DFT-r2SCAN run on MoNiB2 (space group P21/m), (010) surface, 7.6 Å film finished: nearest-neighbor distance averaged over all atoms = 1.950 Å, slab thickness d between the centres of the outermost atoms = 6.226 Å, minimum distance between any two atoms = 1.693 Å
DFT-r2SCAN run on InPdHf(10-10) (space group #189), film thickness 19.7 Å finished: nearest-neighbor distance averaged over all atoms = 2.751 Å, slab thickness d between the centres of the outermost atoms = 17.74 Å, minimum distance between any two atoms = 2.681 Å
DFT-r2SCAN run on Y3AsS2 (space group P-3m1), (11-20) surface, 3.9 Å film finished: nearest-neighbor distance averaged over all atoms = 2.631 Å, slab thickness d between the centres of the outermost atoms = 2.511 Å, minimum distance between any two atoms = 2.594 Å
DFT-r2SCAN run on In4Pd2YLa(010) (space group #38), film thickness 11.4 Å finished: nearest-neighbor distance averaged over all atoms = 2.818 Å, slab thickness d between the centres of the outermost atoms = 9.447 Å, minimum distance between any two atoms = 2.718 Å
DFT-r2SCAN run on AlIrNbLi(110) (space group #216), film thickness 4.3 Å finished: nearest-neighbor distance averaged over all atoms = 2.514 Å, slab thickness d between the centres of the outermost atoms = 3.048 Å, minimum distance between any two atoms = 2.401 Å
DFT-r2SCAN run on SrPtAuAl5 (space group Imm2), (100) surface, 4.1 Å film finished: nearest-neighbor distance averaged over all atoms = 2.568 Å, slab thickness d between the centres of the outermost atoms = 2.454 Å, minimum distance between any two atoms = 2.423 Å
DFT-PBEsol run on Ga2Mo2Hf, thin film exposing the (100) face, ca. 10 Å thick, in the ordered crystal's own setting, outermost Ga sites occupied by In finished: nearest-neighbor distance averaged over all atoms = 2.601 Å, thickness excluding van der Waals radii = 9.647 Å, dNN between a substituted site and the rest of the film = 2.753 Å
DFT-r2SCAN run on Zr4NbPd3 (space group P4/mmm), (110) surface, 9.6 Å film finished: nearest-neighbor distance averaged over all atoms = 2.764 Å, slab thickness d between the centres of the outermost atoms = 7.622 Å, minimum distance between any two atoms = 2.721 Å
DFT-r2SCAN run on Al2MoNb3C2(11-20) (space group #156), film thickness 6.1 Å finished: nearest-neighbor distance averaged over all atoms = 2.221 Å, slab thickness d between the centres of the outermost atoms = 4.684 Å, minimum distance between any two atoms = 1.981 Å
DFT-r2SCAN run on Y5CuGa4 (space group P4/mmm), (101) surface, 13.7 Å film finished: nearest-neighbor distance averaged over all atoms = 2.930 Å, slab thickness d between the centres of the outermost atoms = 12.82 Å, minimum distance between any two atoms = 2.659 Å
DFT-r2SCAN run on ordered TiNiGe0.5Si0.5(010) (space group #26), film thickness 14.0 Å finished: nearest-neighbor distance averaged over all atoms = 2.398 Å, slab thickness d between the centres of the outermost atoms = 12.74 Å, minimum distance between any two atoms = 2.253 Å
DFT-PBEsol run on Ta2VFe (space group P4/mmm), (110) surface, 6.5 Å film finished: nearest-neighbor distance averaged over all atoms = 2.582 Å, slab thickness d between the centres of the outermost atoms = 4.304 Å, minimum distance between any two atoms = 2.468 Å
DFT-PBEsol run on RhPtNiGa (space group F-43m), (110) surface, 6.3 Å film finished: nearest-neighbor distance averaged over all atoms = 2.526 Å, slab thickness d between the centres of the outermost atoms = 4.367 Å, minimum distance between any two atoms = 2.470 Å
DFT-r2SCAN run on Ag2GeS3 (space group P21/c), (001) surface, 11.7 Å film finished: nearest-neighbor distance averaged over all atoms = 2.301 Å, slab thickness d between the centres of the outermost atoms = 9.919 Å, minimum distance between any two atoms = 2.183 Å
DFT-r2SCAN run on Al3Ga2Ag(010) (space group #12), film thickness 8.7 Å finished: nearest-neighbor distance averaged over all atoms = 2.738 Å, slab thickness d between the centres of the outermost atoms = 6.932 Å, minimum distance between any two atoms = 2.714 Å
DFT-r2SCAN run on Mn2V6Ti(100) (space group #12), film thickness 17.6 Å finished: nearest-neighbor distance averaged over all atoms = 2.438 Å, slab thickness d between the centres of the outermost atoms = 16.31 Å, minimum distance between any two atoms = 2.224 Å